{"formula": "SnHf2SiO8", "sg": "#6", "xc": "SevenNet-0+D3(BJ) (machine-learned potential)", "average volume per atom [A^3/atom]": 11.3}
{"formula": "CoAg", "sg": "#187", "case": "uniaxial strain ε = -2% along [11-20]", "xc": "PW91", "computed bandgap [eV]": 0.00}
{"formula": "Mg5Hg2O7", "sg": "#166", "xc": "MACE-MPA-0 (machine-learned potential)", "elastic stiffness constant C11 [GPa]": 231.0, "elastic stiffness constant C12 [GPa]": 84.89, "elastic stiffness constant C13 [GPa]": 77.35, "elastic stiffness constant C33 [GPa]": 256.3, "elastic stiffness constant C44 [GPa]": -90.16}
{"formula": "HfVC", "sg": "#156", "xc": "GGA-PBE", "net magnetic moment μ [μB/atom]": 0.18}